Q: What does rVV10 give for SnAg2MgS4 (#111) (-2% isotropic strain within the (001) plane)?
A: The calculated electronic band gap is 0.33 eV.

Q: What does TPSSh give for HgCa3F8 (#221)?
A: The calculated electronic band gap is 4.60 eV.

Task: estimate the AM05 result for Hg2Cd2MgS5 (#160).
Answer: calculated electronic band gap 0.50 eV

Q: What does r2SCAN+rVV10 give for InSr2O3F (#129)?
A: The calculated electronic band gap is 2.67 eV.

Task: estimate the r2SCAN result for Cs6OPo2 (P-3m1).
Answer: calculated electronic band gap 1.85 eV

Task: estimate the HSE06 result for YGa3Al2N6 (P-4m2).
Answer: calculated electronic band gap 2.82 eV

Task: estimate the vdW-DF3-opt2 result for TiHf2SiO8 (#119).
Answer: calculated electronic band gap 3.77 eV

Q: What does LDA give for InFrO2 (#122)?
A: The calculated electronic band gap is 1.59 eV.

Q: What does PBEsol give for W2C (#58)?
A: The calculated electronic band gap is 0.00 eV.
When W2C (hexagonal) is measured, the band gap is 0 eV (a metal, no gap).

Q: What does HSE06+D3 give for SiGeCl4 (Pmn21) (+1% biaxial strain in the (100) plane)?
A: The calculated electronic band gap is 2.91 eV.

Task: estimate the HSE06 result for CdHgSe2 (#8).
Answer: calculated electronic band gap 0.61 eV

Q: What does r2SCAN give for In3SbTe2 (#71) (at p = 1.5 GPa)?
A: The calculated electronic band gap is 0.00 eV.

Q: What does LDA give for AlTa (#198) (in the unit cell of TaSn)?
A: The calculated electronic band gap is 0.00 eV.
In the lab, unstrained AlTa (phase not stated) shows a band gap of 0 eV (metallic, no gap).

Q: What does HSE06 give for Sr2OI2 (#72) (+1% isotropic strain within the (100) plane)?
A: The calculated electronic band gap is 4.36 eV.

Task: estimate the HSE06 result for RhRu7 (#35).
Answer: calculated electronic band gap 0.00 eV

Q: What does HSE06 give for PbCd4S3Te2 (#160)?
A: The calculated electronic band gap is 1.08 eV.